Computed values

A Cu(C) center in diamond (carbon) (charge +1, spin 1, about C3v symmetry, nucleus: Cu with 7 C at 1.79 to 2.48 Å, part of the defect and with the most spin) was studied in HSE06 hybrid DFT (remark: not checked against measurements), where its e²Qq/h for ⁶³Cu equals -93.3 MHz and its quadrupole asymmetry parameter equals 0.00.
A Cu(In) center in c-indium oxide (charge -1, spin 1/2, on the In site with 6 O at a mean 2.19 Å, about C2 symmetry, nucleus: Cu with 4 O at 1.99 to 2.17 Å, part of the defect and with the most spin) was studied in PBEsol on HSE06 geometries (remark: not checked against measurements), where its e²Qq/h for ⁶³Cu equals 60.1 MHz.
N(O)–Cu(i) in alpha-quartz silica (charge +2, spin 1, about C1 symmetry, nucleus: Cu with 1 N at 1.85 Å and 2 O at 1.91 to 2.21 Å, part of the defect, 1.85 Å from the atom with the most spin) was studied in PBEsol on HSE06 geometries (remark: not checked against measurements), where its e²Qq/h for ⁶³Cu equals -24.5 MHz.
Within r²SCAN on HSE06 geometries, a Cu(Si) center in silicon (charge -2, spin 1/2, about Cs symmetry, nucleus: Cu with 4 Si at 2.27 to 2.31 Å, part of the defect, 2.31 Å from the atom with the most spin) (remark: not checked against measurements) is found to have an e²Qq/h for ⁶³Cu of -47.7 MHz.
Within r²SCAN on HSE06 geometries, Cu(Zn)–V(Zn) in zinc oxide (charge -2, spin 1/2, about Cs symmetry, nucleus: Cu with 4 O at 1.82 to 2.08 Å, part of the defect and with the most spin) (remark: not checked against measurements) is found to have an e²Qq/h for ⁶³Cu of -77.5 MHz.
Within PBEsol on HSE06 geometries, a Cu(i) center in m-hafnium oxide (charge 0, spin 1/2, about C1 symmetry, nucleus: Cu with 4 O at 1.95 to 2.37 Å and 4 Hf at 2.57 to 2.74 Å, part of the defect and with the most spin) (remark: not checked against measurements; this charge is never the stable one) is found to have an e²Qq/h for ⁶³Cu of -32.7 MHz.
Within PBEsol on HSE06 geometries, a Cu(Ga) center in gallium nitride (charge -1, spin 1/2, about Cs symmetry, nucleus: Cu with 4 N at 1.96 to 2.05 Å, part of the defect and with the most spin) (remark: not checked against measurements; not a gapped ground state in this method) is found to have an e²Qq/h for ⁶³Cu of -82.2 MHz.
Within r²SCAN on HSE06 geometries, a Cu(i) center in zinc blende SiGe (space group F-43m) (an ordered alloy, charge 0, spin 1/2, about Td symmetry, nucleus: Cu with 4 Si at 2.45 Å and 6 Ge at 2.80 to 2.81 Å, part of the defect and with the most spin) (remark: not checked against measurements; probably depends on the cell's size) is found to have an e²Qq/h for ⁶³Cu of 0.00 MHz.
A Cu(Hf) center in HZO (space group Pc) (polar orthorhombic phase, Hf and Zr in alternate (001) planes, charge +2, spin 3/2, about C1 symmetry, nucleus: Cu with 4 O at 1.80 to 1.87 Å, part of the defect, 2.78 Å from the atom with the most spin) was studied in HSE06 hybrid DFT (remark: not checked against measurements; a lower, rearranged state exists), where its e²Qq/h for ⁶³Cu equals 97.2 MHz and its quadrupole asymmetry parameter equals 0.13.
Within r²SCAN on HSE06 geometries, Cu on Si's site in Si2N2O (space group Cmc21) (charge -2, spin 1/2, about C1 symmetry, nucleus: Cu with 1 O at 1.85 Å and 3 N at 1.89 to 2.02 Å, part of the defect and with the most spin) (remark: not checked against measurements) is found to have an e²Qq/h for ⁶³Cu of 87.4 MHz.
Cu on Ti's site in anatase TiO2 (space group I41/amd) (charge +2, spin 5/2, about Cs symmetry, nucleus: Cu with 6 O at 1.93 to 2.01 Å, part of the defect and with the most spin) was studied in DD-PBE0 on HSE06 geometries (remark: not checked against measurements; a lower, rearranged state exists), where its e²Qq/h for ⁶³Cu equals -7.81 MHz.